First-principles data

crystal & symmetry & method & remark & incompressibility [GPa] \\
\hline
Mg2MnCoNi4N2 & I4/mmm & r²SCAN & not the ground state; doubtful: two programs disagree under PBEsol & 170 \\
tetragonal Co6 Hf1 Si6 Zr2 & No. 139 & GGA-PBEsol & - & 202 \\
tetragonal Al1 Au1 Nb1 & No. 107 & GGA-PBEsol & - & 170 \\
orthorhombic Co4 Ge4 Nb1 Zr1 & No. 65 & PET-OMat-S (machine-learned potential) & - & 164 \\
AsP3 & R3 & r²SCAN & - & 44 \\
monoclinic Ga3 Ni4 Sc4 Si1 & No. 10 & PET-OMat-S (machine-learned potential) & - & 112 \\
orthorhombic Fe1 Mn3 Ni9 Pd2 & No. 44 & PET-OMat-S (machine-learned potential) & - & 158 \\
LaIrO5 & C2/c & SevenNet-l3i5 (machine-learned potential) & - & 113 \\
tetragonal N4 V1 Zr4 & No. 87 & PET-OMat-S (machine-learned potential) & - & 174 \\
tetragonal Hg2 Te3 Zn1 & No. 119 & PET-MAD-S 1.6 (machine-learned potential) & - & 42 \\
trigonal Al1 B2 P2 Sb1 & No. 156 & HSE & - & 112 \\
orthorhombic Nb1 Ta5 W3 & No. 44 & MACE-MPA-0 (machine-learned potential) & - & 252 \\